First-principles data

DFT (r2SCAN) predicts that Mn5P2Te2 (space group P-3m1) has a site magnetic moment (max.) of 4.32 μ_B, a saturation magnetic polarisation Js of 0.00 T, a modulus of the electron spin polarization P(EF) of 0.0 % and an energy of the lowest non-ferromagnetic order relative to the ferromagnetic state of -297.5 meV per magnetic atom.

r2SCAN+U gives Cl₆K₂NbV (space group C2/m, No. 12) a site magnetic moment (max.) of 2.39 μ_B, a saturation magnetic polarisation Js of 0.00 T and an energy of the lowest non-ferromagnetic order relative to the ferromagnetic state of -279 meV per magnetic atom.

DFT (r2SCAN) gives Co₅Li₄O₁₀ (space group R3̄m, No. 166) (remark: the magnetic order is undecided) a site magnetic moment (max.) of 0.32 μ_B, a saturation magnetic polarisation Js of 0.00 T, a modulus of the electron spin polarization P(EF) of 0.0 % and an energy of the lowest non-ferromagnetic order relative to the ferromagnetic state of -4 meV per magnetic atom.

DFT (r2SCAN) predicts that Mo₂Ni₃Si (space group R3̄m, No. 166) has a site magnetic moment (max.) of 0.36 μ_B, a saturation magnetic polarisation Js of 0.19 T, a modulus of the electron spin polarization P(EF) of 7 % and an energy of the lowest non-ferromagnetic order relative to the ferromagnetic state of 5 meV per magnetic atom.

DFT-PBE gives beta-RbCrCl3 (space group C2/m) a site magnetic moment (max.) of 3.30 μ_B, a saturation magnetic polarisation Js of 0.00 T and an energy of the lowest non-ferromagnetic order relative to the ferromagnetic state of -55 meV per magnetic atom.

DFT (r2SCAN) gives O₆ReSr₂V (space group Fm3̄m, No. 225) a site magnetic moment (max.) of 1.13 μ_B, a saturation magnetic polarisation Js of 0.00 T and a modulus of the electron spin polarization P(EF) of 0.0 %.

DFT (r2SCAN) predicts that YCo2Ni3P3 (space group Cmcm) has a site magnetic moment (max.) of 0.70 μ_B, a saturation magnetic polarisation Js of 0.15 T, a modulus of the electron spin polarization P(EF) of 9 % and an energy of the lowest non-ferromagnetic order relative to the ferromagnetic state of 5 meV per magnetic atom.

r2SCAN+rVV10 predicts that S₁₁SeV₆ (space group Pmn2₁, No. 31) has a site magnetic moment (max.) of 0.93 μ_B, a saturation magnetic polarisation Js of 0.00 T and an energy of the lowest non-ferromagnetic order relative to the ferromagnetic state of -2 meV per magnetic atom.

DFT (r2SCAN) predicts that Co₈Ge₃Mn₅ (space group R3̄m, No. 166) has a site magnetic moment (max.) of 3.18 μ_B, a saturation magnetic polarisation Js of 1.46 T, a modulus of the electron spin polarization P(EF) of 87 % and an energy of the lowest non-ferromagnetic order relative to the ferromagnetic state of 26 meV per magnetic atom.

r2SCAN+U predicts that O₂V (space group P2₁/c, No. 14) has a site magnetic moment (max.) of 0.80 μ_B, a saturation magnetic polarisation Js of 0.35 T and an energy of the lowest non-ferromagnetic order relative to the ferromagnetic state of 14.1 meV per magnetic atom.

r2SCAN+U predicts that BaMn₃O₄ (space group Ama2, No. 40) has a site magnetic moment (max.) of 4.01 μ_B, a saturation magnetic polarisation Js of 0.00 T and an energy of the lowest non-ferromagnetic order relative to the ferromagnetic state of -162 meV per magnetic atom.

DFT (r2SCAN) predicts that CdCuMnSe₆ (space group Pc, No. 7) has a site magnetic moment (max.) of 3.83 μ_B, a saturation magnetic polarisation Js of 0.00 T and an energy of the lowest non-ferromagnetic order relative to the ferromagnetic state of -4 meV per magnetic atom.

r2SCAN+U gives Li₂Ni₃O₈Ru (space group P1̄, No. 2) (remark: the magnetic order is undecided) a site magnetic moment (max.) of 1.44 μ_B, a saturation magnetic polarisation Js of 0.00 T and an energy of the lowest non-ferromagnetic order relative to the ferromagnetic state of -16 meV per magnetic atom.

DFT (r2SCAN) gives tetragonal Mn₂PtSn (space group I4̄m2, No. 119) a site magnetic moment (max.) of 3.98 μ_B, a saturation magnetic polarisation Js of 0.00 T, a modulus of the electron spin polarization P(EF) of 9 % and an energy of the lowest non-ferromagnetic order relative to the ferromagnetic state of -188 meV per magnetic atom.

r2SCAN+U gives WMo2O6 (space group P42nm) a site magnetic moment (max.) of 1.62 μ_B, a saturation magnetic polarisation Js of 0.67 T, a modulus of the electron spin polarization P(EF) of 100 % and an energy of the lowest non-ferromagnetic order relative to the ferromagnetic state of 14.2 meV per magnetic atom.

DFT (r2SCAN) gives C₃Ta₂U (space group P3̄m1, No. 164) (remark: the magnetic order is undecided) a site magnetic moment (max.) of 1.06 μ_B, a saturation magnetic polarisation Js of 0.00 T, a modulus of the electron spin polarization P(EF) of 0.0 % and an energy of the lowest non-ferromagnetic order relative to the ferromagnetic state of -0.9 meV per magnetic atom.

DFT (r2SCAN) gives F₄Re (space group Cmce, No. 64) a site magnetic moment (max.) of 1.32 μ_B, a saturation magnetic polarisation Js of 0.00 T and an energy of the lowest non-ferromagnetic order relative to the ferromagnetic state of -61 meV per magnetic atom.

r2SCAN+U gives ZnCo(SeO3)2 (space group Pnn2) a site magnetic moment (max.) of 2.62 μ_B, a saturation magnetic polarisation Js of 0.00 T and an energy of the lowest non-ferromagnetic order relative to the ferromagnetic state of -3 meV per magnetic atom.

DFT (r2SCAN) predicts that RaBaCoF6 (space group I4mm) has a site magnetic moment (max.) of 2.53 μ_B and a saturation magnetic polarisation Js of 0.00 T.

DFT (r2SCAN) predicts that Cu₄NiO₅ (space group I4/m, No. 87) has a site magnetic moment (max.) of 1.47 μ_B, a saturation magnetic polarisation Js of 0.00 T and an energy of the lowest non-ferromagnetic order relative to the ferromagnetic state of -53 meV per magnetic atom.

DFT (r2SCAN) predicts that EuGa₂Rh (space group Cmcm, No. 63) (remark: the magnetic order is undecided) has a site magnetic moment (max.) of 6.70 μ_B, a saturation magnetic polarisation Js of 1.02 T, a modulus of the electron spin polarization P(EF) of 46 % and an energy of the lowest non-ferromagnetic order relative to the ferromagnetic state of 2 meV per magnetic atom.

DFT (r2SCAN) predicts that GeO₆Tc₂ (space group P3̄1m, No. 162) has a site magnetic moment (max.) of 1.06 μ_B, a saturation magnetic polarisation Js of 0.00 T and an energy of the lowest non-ferromagnetic order relative to the ferromagnetic state of -57 meV per magnetic atom.

DFT (r2SCAN) gives GaRh₂Ta (space group Fm3̄m, No. 225) a site magnetic moment (max.) of 0.22 μ_B, a saturation magnetic polarisation Js of 0.11 T, a modulus of the electron spin polarization P(EF) of 11 % and an energy of the lowest non-ferromagnetic order relative to the ferromagnetic state of 2 meV per magnetic atom.

DFT (r2SCAN) gives Cr₂IrN (space group P3̄m1, No. 164) a site magnetic moment (max.) of 1.89 μ_B, a saturation magnetic polarisation Js of 0.00 T, a modulus of the electron spin polarization P(EF) of 0.0 % and an energy of the lowest non-ferromagnetic order relative to the ferromagnetic state of -233 meV per magnetic atom.

DFT-PBE predicts that GdScS3 (space group Pnma) has a site magnetic moment (max.) of 6.89 μ_B, a saturation magnetic polarisation Js of 0.00 T and an energy of the lowest non-ferromagnetic order relative to the ferromagnetic state of -1 meV per magnetic atom.

DFT (r2SCAN) predicts that O₄Rb₃Rh (space group I4/mmm, No. 139) has a site magnetic moment (max.) of 1.32 μ_B and a saturation magnetic polarisation Js of 0.29 T.

DFT (r2SCAN) predicts that orthorhombic Co₂P has a site magnetic moment (max.) of 1.31 μ_B, a saturation magnetic polarisation Js of 0.00 T, a modulus of the electron spin polarization P(EF) of 0.0 % and an energy of the lowest non-ferromagnetic order relative to the ferromagnetic state of -39 meV per magnetic atom.

DFT (r2SCAN) gives Br₄CuLi₂ (space group C2/m, No. 12) a site magnetic moment (max.) of 0.50 μ_B, a saturation magnetic polarisation Js of 0.00 T and an energy of the lowest non-ferromagnetic order relative to the ferromagnetic state of -10 meV per magnetic atom.

r2SCAN+U gives Ca2VTcO6 (space group P21/c) a site magnetic moment (max.) of 1.46 μ_B and a saturation magnetic polarisation Js of 0.00 T.

DFT (r2SCAN) predicts that Ba2NiTcO6 (space group Fm-3m) has a site magnetic moment (max.) of 1.68 μ_B, a saturation magnetic polarisation Js of 0.27 T, a modulus of the electron spin polarization P(EF) of 100 % and an energy of the lowest non-ferromagnetic order relative to the ferromagnetic state of 8 meV per magnetic atom.

DFT (r2SCAN) gives Gd₂InNi₂ (space group Cmmm, No. 65) a site magnetic moment (max.) of 7.08 μ_B, a saturation magnetic polarisation Js of 0.00 T and a modulus of the electron spin polarization P(EF) of 0.0 %.

r2SCAN+rVV10 gives Ni2GeSe4 (space group P-4m2) (remark: the magnetic order is undecided) a site magnetic moment (max.) of 0.87 μ_B, a saturation magnetic polarisation Js of 0.00 T, a modulus of the electron spin polarization P(EF) of 0.0 % and an energy of the lowest non-ferromagnetic order relative to the ferromagnetic state of -1 meV per magnetic atom.